an isolated pair of neutral Br and Re atoms, lowest electronic state found, spin-unrestricted by scalar-relativistic r2SCAN => 2M_S at R = 0.35 Å 2, 2M_S at R = 0.4 Å 2, 2M_S at R = 0.45 Å 2, 2M_S at R = 0.5 Å 2, 2M_S at R = 0.6 Å 2, 2M_S at R = 0.7 Å 2
an isolated pair of neutral Sr and Y atoms, lowest electronic state found, spin-unrestricted by scalar-relativistic r2SCAN (remark: spin-contaminated, so the true ground state's may differ) => 2M_S at R = 2.6 Å 3, 2M_S at R = 2.8 Å 1, 2M_S at R = 3 Å 1
isolated neutral Ti–Hf atom pair, lowest electronic state found, spin-unrestricted by scalar-relativistic MP2 (remark: unlike r2SCAN's) => 2M_S at R = 1.3 Å 2, 2M_S at R = 1.4 Å 2
isolated neutral Hf–W atom pair, lowest electronic state found, spin-unrestricted by scalar-relativistic r2SCAN => 2M_S at R = 1.6 Å 2, 2M_S at R = 1.8 Å 2, 2M_S at R = 2.2 Å 4
an isolated pair of neutral Ca and Cr atoms, lowest electronic state found, spin-unrestricted by scalar-relativistic r2SCAN => 2M_S at R = 0.5 Å 0.00, 2M_S at R = 0.6 Å 0.00, 2M_S at R = 0.7 Å 0.00, 2M_S at R = 0.8 Å 0.00, 2M_S at R = 0.9 Å 2, 2M_S at R = 1 Å 2
isolated neutral Co–Hf atom pair, lowest electronic state found, spin-unrestricted by scalar-relativistic r2SCAN => 2M_S at R = 0.3 Å 5, 2M_S at R = 0.35 Å 5, 2M_S at R = 0.4 Å 5, 2M_S at R = 0.45 Å 3, 2M_S at R = 0.5 Å 3, 2M_S at R = 0.6 Å 3
an isolated pair of neutral H and Mg atoms, lowest electronic state found, spin-unrestricted by scalar-relativistic r2SCAN => 2M_S at R = 1.2 Å 1, 2M_S at R = 1.3 Å 1, 2M_S at R = 1.4 Å 1
isolated neutral Ca–Mo atom pair, lowest electronic state found, spin-unrestricted by scalar-relativistic Hartree-Fock (remark: unlike r2SCAN's) => 2M_S at R = 0.45 Å 2, 2M_S at R = 1.3 Å 2, 2M_S at R = 1.4 Å 2, 2M_S at R = 1.5 Å 2, 2M_S at R = 1.6 Å 2, 2M_S at R = 1.8 Å 4
isolated neutral Si–Tl atom pair, lowest electronic state found, spin-unrestricted by scalar-relativistic r2SCAN => 2M_S at R = 1.2 Å 1, 2M_S at R = 1.3 Å 1, 2M_S at R = 1.4 Å 1, 2M_S at R = 1.5 Å 1, 2M_S at R = 1.6 Å 1, 2M_S at R = 1.8 Å 1
an isolated pair of neutral I and Bi atoms, lowest electronic state found, spin-unrestricted by scalar-relativistic r2SCAN => 2M_S at R = 1 Å 2, 2M_S at R = 1.1 Å 2, 2M_S at R = 1.2 Å 2, 2M_S at R = 1.3 Å 2, 2M_S at R = 1.4 Å 2, 2M_S at R = 1.5 Å 2
isolated neutral Ge–Re atom pair, lowest electronic state found, spin-unrestricted by scalar-relativistic MP2 (remark: less sure, as one determinant describes the pair poorly; unlike r2SCAN's) => 2M_S at R = 1.3 Å 1
an isolated pair of neutral In and Ba atoms, lowest electronic state found, spin-unrestricted by scalar-relativistic CCSD(T) (remark: unlike r2SCAN's) => 2M_S at R = 0.6 Å 3, 2M_S at R = 0.9 Å 3